| Crystal | Space group | Case | experimental value | Method | Remark | Result |
|---|---|---|---|---|---|---|
| IrSbTe | P213 | - | - | perturbation theory (r2SCAN) | - | electronic contribution to the dielectric constant as entered in AMSET 17.8 |
| hexagonal Zr2CAs | P6_3/mmc, no. 194 | - | - | GGA-PBEsol | - | E_f -1.06 eV per atom |
| trigonal CuLuS2 | P3m1, no. 156 | - | - | r2SCAN meta-GGA | - | density 6.49 g/cm³; formation energy with respect to competing phases -19 meV/atom; atomization energy per atom 5.09 eV per atom |
| hexagonal Cu6Ba2P3 | P-6m2, no. 187 | - | - | r2SCAN+rVV10 | - | calculated bandgap 0.00 eV |
| monoclinic BiLa2O5 | P2_1/c, no. 14 | - | - | r2SCAN meta-GGA | - | magnetic moment per atom 0.00 μ_B/atom |
| anosovite-type Ta3N5 | - | - | density 9.85 g/cm³ | r2SCAN meta-GGA | - | density 9.95 g/cm³; formation energy with respect to competing phases -114 meV/atom; atomization energy per atom 7.25 eV per atom |
| tetragonal Al2SeS2 | I4_1md, no. 109 | - | - | r2SCAN meta-GGA | - | calculated bandgap 3.36 eV |
| triclinic Nb6Sr14O29 | P1, no. 1 | - | - | DD-r2SCANH with spin-orbit coupling | - | calculated bandgap 6.04 eV |
| anti-Th3P4-type Nd4Sb3 | - | - | - | r2SCAN meta-GGA | - | r2SCAN plasma frequency 2.35 eV; r2SCAN resistivity of a square wire of width 8 nm at 300 K 166.6 uOhm cm; phonon-limited resistivity at 77 K from the Ziman formula (r2SCAN) 29.43 uOhm cm; r2SCAN Drude scattering time τ at 300 K 6.3 fs; r2SCAN relative temperature coefficient of the electron-phonon resistivity, d(ln ρ)/dT, at 300 K 0.344 % per K; resistivity anisotropy ρ_max/ρ_min (r2SCAN) 1.00 |
| rhombohedral MnCsH3 | R-3m, no. 166 | - | - | r2SCAN with independent particles and HSE06's gap | - | electronic contribution to the relative permittivity at the independent-particle level 4.12; photovoltaic efficiency limit for an absorber thickness of 30 nm 3.9 %; abs. coeff. (589 nm) 0.02 per μm |
| Mg4CdSe5 | P3m1 | - | - | r2SCAN+rVV10 | - | magnetic moment per atom 0.00 μ_B/atom |
| LiCuIn2Te4 | I-4 | - | - | HSE06+D3 | - | calculated bandgap 1.79 eV |
| InSb | - | - | - | r2SCAN meta-GGA | - | daylight transmittance at a film thickness of 200 nm 0.00 %; Q_LSP (−ε′/ε″) at 555 nm 0.00; reflectance R at λ = 555 nm 41 %; polarised reflectance contrast ΔR at 555 nm 0 points |
| β-V4As3 | - | - | - | r2SCAN, with independent particles | - | k_film(193 nm) 2.23; real part of the film's complex refractive index at 193 nm 1.75 |
| rhombohedral Fe7Sc3B2 | R-3m, no. 166 | - | - | r2SCAN meta-GGA | - | bulk modulus K 146 GPa |
| rhombohedral Cr2Ba3S6 | R-3c, no. 167 | temperature: 300, mass of: S, mass: 79.0 | - | Boltzmann equation in r2SCAN, with S's mass set to 79 | without scattering by spins | orientation-averaged phonon thermal conductivity at 300 K from the Boltzmann transport equation using r²SCAN and a modified mass for one element 1.60 W/m-K; r2SCAN Boltzmann-transport lattice thermal conductivity κl along the best-conducting direction at 300 K after mass substitution on one element 1.95 W/m-K; smallest principal component of the lattice thermal conductivity tensor at 300 K from the Boltzmann transport equation with r²SCAN and a modified mass for one element 1.43 W/m-K; ratio of maximum to minimum directional lattice thermal conductivity at 300 K from the Boltzmann transport equation with r2SCAN and an altered atomic mass for one element 1.37; κ_lat (avg., isotopically pure, 300 K, r2SCAN-BTE, mass of one element modified) 1.61 W/m-K; κph,a (300 K, r2SCAN BTE, modified mass for one atomic species) 1.43 W/m-K |
| AgTaWO6 | Ima2 | - | - | HSE06 hybrid DFT | - | calculated lowest direct bandgap 4.20 eV |
| orthorhombic Ag4BaTe3 | Cmcm, no. 63 | - | - | r2SCAN+rVV10 | - | density 6.93 g/cm³; formation energy with respect to competing phases 92 meV/atom; atomization energy per atom 3.31 eV per atom |
| zinc-blende ZnS | F-43m | - | density 4.087 g/cm³ (cubic, 298 K), cohesive energy 3.17 eV per atom (sphalerite) | r2SCAN meta-GGA | - | density 4.13 g/cm³; formation energy with respect to competing phases -599 meV/atom; atomization energy per atom 3.19 eV per atom |
| hexagonal InLuO3 | P6_3cm, no. 185 | - | density 8.3 g/cm³ | r2SCAN meta-GGA | - | density 8.29 g/cm³; formation energy with respect to competing phases 33 meV/atom; atomization energy per atom 5.87 eV per atom |
| monoclinic Ga3RhDy2 | Cm, no. 8 | - | - | a learned potential, Reuss's bound at 300 K, on a structure that the potential relaxed and DFT didn't | - | KR (300 K, MLIP) 89.5 GPa |
| orthorhombic HgY3Te2 | Immm, no. 71 | - | - | PBEsol with the coupling to phonons | - | Sommerfeld coefficient 7.86 mJ/(mol K²) |
| tetragonal Sn2Ba3 | P4_32_12, no. 96 | - | - | DD-r2SCANH with spin-orbit coupling | - | calculated bandgap 0.77 eV |
| Ta2Mo2O11 | R-3m | - | - | DD-RSH-CAM with spin-orbit coupling | - | calculated bandgap 5.34 eV |
| orthorhombic Sn2ZnLa3 | Cmcm, no. 63 | - | - | r2SCAN+rVV10 | - | mean atomic volume 30.6 Å3/atom |
| tetragonal MnBaPF | P4/nmm, no. 129 | - | - | HSE06 hybrid DFT | - | calculated bandgap 1.91 eV |
| Cu2SiSe3 | Cc | (010) surface | - | r2SCAN meta-GGA | - | surface energy γ 0.39 J/m² |
| tetragonal Pt3Ni5 | P4/mmm, no. 123 | - | - | r2SCAN meta-GGA | the magnetic order is undecided | magnetic moment per atom 0.63 μ_B/atom |
| monoclinic Au2FeCuO4 | P2/m, no. 10 | - | - | r2SCAN+U | the magnetic order is undecided | maximum local magnetic moment 3.97 Bohr magnetons; magnetic polarization J 0.00 T; abs(P(EF)) 0.00 %; energy by which FM order is favored over the best competing order -1 meV per magnetic atom |
| hexagonal Zn3LuP3 | P6_3/mmc, no. 194 | gap: HSE06, wavelength: 589, thickness: 500 | - | an independent-particle absorption spectrum (r2SCAN, shifted to HSE06's gap) | - | calculated absorption onset offset E_onset − Eg 1.30 eV; index of refraction n for 589 nm light 3.84; birefringence Δn at 589 nm 0.022 |
| monoclinic In2Te2Se | Cc, no. 9 | temperature: 600, bands: hse06, carriers: electrons, doping: 19 | - | strained cells' levels (r2SCAN, without spin-orbit coupling) | - | CBM deformation potential E_def 2.3 eV |
| monoclinic MoGaO2 | P2/c, no. 13 | - | - | r2SCAN meta-GGA | - | magnetic moment per atom 0.00 μ_B/atom |